With PBE0-D3(BJ)//ωB97X-D3(BJ), we obtain for the gas-phase dissociative electron attachment e⁻ + Al(iBu)3 → Al(iBu)2 + iBu⁻ (remark: not checked against measurements) a thermochemical onset at 0 K of 3.29 eV.
Calculations on the gas-phase reaction e + IrO2F → IrOF + O⁺ + 2e with ωB97M-V//ωB97X-D3(BJ) (remark: not checked against measurements) yield a thermochemical onset at 0 K of 17.83 eV.
Calculations on the electron-attachment-induced cleavage of vapor-phase CrS3 into neutral CrS2 and the atomic sulfur anion with B2GP-PLYP-D3(BJ)//ωB97X-D3(BJ) (remark: not checked against measurements; an electronic state is unsure) yield a thermochemical onset at 0 K of 1.74 eV.
Calculations on the gas-phase dissociative electron attachment e⁻ + Hdmamp → dmamp + H⁻ (parent molecule: 1-dimethylamino-2-methyl-2-propanol, dmamp: 1-dimethylamino-2-methyl-2-propoxyl radical) with ωB97M-V//ωB97X-D3(BJ) (remark: not checked against measurements) yield a thermochemical onset at 0 K of 3.70 eV.
With r2SCAN-D4//ωB97X-D3(BJ), we obtain for the gas-phase dissociative ionization e⁻ + iPr → CMe2⁺ + H + 2 e⁻ (parent molecule: isopropyl radical) (remark: not checked against measurements) a thermochemical onset at 0 K of 11.78 eV.
With CCSD(T)//ωB97X-D3(BJ), we obtain for the reaction Rh(CO)(NO)(g) + e⁻ → Rh(NO)(g) + CO⁺(g) + 2e⁻ (remark: not checked against measurements; some of this molecule's thresholds have a large triples correction) a thermochemical onset at 0 K of 15.86 eV.
With ωB97M-V//ωB97X-D3(BJ), we obtain for the electron-induced dipolar dissociation of gaseous InCl(NH2)2 into Cl⁻ and In(NH2)2⁺ (remark: not checked against measurements) a thermochemical onset at 0 K of 7.14 eV.
With ωB97M-V//ωB97X-D3(BJ), we obtain for the gas-phase dissociative electron attachment e⁻ + ZrCl3(OMe) → ZrCl2(OMe) + Cl⁻ (remark: not checked against measurements) a thermochemical onset at 0 K of 1.39 eV.
With PBE0-D3(BJ)//ωB97X-D3(BJ), we obtain for the gas-phase ion-pair formation e⁻ + MoCl5(SMe) → MoCl5⁻ + SMe⁺ + e⁻ (remark: not checked against measurements) a thermochemical onset at 0 K of 5.87 eV.
Calculations on the gas-phase ion-pair formation e⁻ + PH(tBu) → PH⁻ + tBu⁺ + e⁻ with r2SCAN-D4//ωB97X-D3(BJ) (remark: not checked against measurements) yield a thermochemical onset at 0 K of 8.15 eV.
Calculations on the gas-phase ion-pair formation e⁻ + SiHMe2 → SiMe2⁺ + H⁻ + e⁻ with B2GP-PLYP-D3(BJ)//ωB97X-D3(BJ) (remark: not checked against measurements) yield a thermochemical onset at 0 K of 9.94 eV.
With ωB97M-V//ωB97X-D3(BJ), we obtain for the gas-phase dissociative ionization e⁻ + Rh(hfac)(cod) → Rh(cod) + hfac⁺ (rearranged) + 2 e⁻ (cod: 1,5-cyclooctadiene, hfac: hexafluoroacetylacetonato) (remark: not checked against measurements) a thermochemical onset at 0 K of 14.68 eV.
Calculations on the gas-phase dissociative electron attachment e⁻ + YCl2(SH) → YCl2 + SH⁻ with r2SCAN-D4//ωB97X-D3(BJ) (remark: not checked against measurements) yield a thermochemical onset at 0 K of 1.79 eV.
With CCSD(T)//ωB97X-D3(BJ), we obtain for the gas-phase dissociative ionization e⁻ + CF3CHO → CF3CO + H⁺ + 2 e⁻ (parent molecule: trifluoroacetaldehyde) a thermochemical onset at 0 K of 17.52 eV.
Calculations on electron-impact ion-pair formation from gas-phase SiF3(OH) yielding SiF3⁺ and OH⁻ with CCSD(T)//ωB97X-D3(BJ) (remark: not checked against measurements) yield a thermochemical onset at 0 K of 13.30 eV.
With CCSD(T)//ωB97X-D3(BJ), we obtain for the gas-phase dissociative electron attachment e⁻ + ZrCpCl2 → ZrCpCl + Cl⁻ (remark: not checked against measurements) a thermochemical onset at 0 K of 1.62 eV.